Q: What does rev-vdW-DF2 give for a neutral S-on-Te antisite (site 1 of 2) in Pd2Te2SeS (space group P21) (24-atom cell, from the pure elements) (remark: doubtful: it includes the strain energy of another functional's geometry)?
A: The formation energy is -0.51 eV.

Task: estimate the DFT (r2SCAN) result for a neutral Al vacancy defect (Vac_Al) (site 3 of 3) in Al3Rh4Ti (space group P4/mmm) (supercell of 32 atoms).
Answer: average DOS within approximately ±0.4 eV of the Fermi level 0.344 states/eV per atom

Q: What does DFT (r2SCAN) give for a neutral Au vacancy defect (Vac_Au) (next to 2 Au and 6 Sn) in Sn3InAu2 (space group P-6m2) (36-atom cell, μi = μi(pure element))?
A: The formation energy is 0.49 eV.

Q: What does HSE12s give for the (010) surface plane of La3PSe2 (space group C2/m) (film thickness 6.4 Å)?
A: The average DOS within approximately ±0.2 eV of the Fermi level is 0.325 states/eV per atom.